1. BaPdAgSnGe [Imm2]: optB86b-vdW calculated band gap 0.00 eV